crystal & functional & remark & result \\
\hline
interstitial molecular O$_2$ in amorphous gallium zinc oxide (Ga:Zn = 2:1) & DD-PBE0 & a learned potential made the glass; not checked against measurements, and a related check on crystals missed & standard deviation over sites beside voids of the transition level (0/-2) 0.32 eV; standard deviation over sites beside voids of the transition level (0/-1) 0.48 eV; standard deviation over sites beside voids of the transition level (-1/-2) 0.34 eV \\
interstitial O$_2$ in an amorphous In–Ga–Zn oxide with atomic ratio In:Ga:Zn = 2:1:3 & HSE06 & a learned potential made the glass; not checked against measurements, and a related check on crystals missed & standard deviation over sites beside voids of the transition level (0/-1) 0.30 eV; standard deviation over sites beside voids of the transition level (-1/-2) 0.34 eV \\